[PBE] InAl4 in I4/mmm (remark: without LO-TO splitting): maximum zone-center phonon frequency (no LO-TO splitting) = 285 1/cm
[PET-MAD-S 1.6 (machine-learned potential)] ZrSiC2 in R3m (remark: without LO-TO splitting): maximum zone-center phonon frequency (no LO-TO splitting) = 777 1/cm
[SevenNet-l3i5 (machine-learned potential)] Lu4IrCuZn2 in R-3m (remark: without LO-TO splitting): maximum zone-center phonon frequency (no LO-TO splitting) = 126 1/cm
[PBE] Ru2GeSi in P2_1 (remark: without LO-TO splitting): maximum zone-center phonon frequency (no LO-TO splitting) = 413 1/cm
[MACE-MPA-0 (machine-learned potential)] In3GaAlAs5 in R3m (remark: without LO-TO splitting): maximum zone-center phonon frequency (no LO-TO splitting) = 333 1/cm
[MACE-MPA-0+D3(BJ) (machine-learned potential)] Al4GeO8 in C2/m (remark: without LO-TO splitting): maximum zone-center phonon frequency (no LO-TO splitting) = 854 1/cm
[PBEsol] BeGePAs in R3m (remark: without LO-TO splitting): maximum zone-center phonon frequency (no LO-TO splitting) = 549 1/cm
[SevenNet-0 (machine-learned potential)] CoNiCu in P3m1 (remark: without LO-TO splitting): maximum zone-center phonon frequency (no LO-TO splitting) = 225 1/cm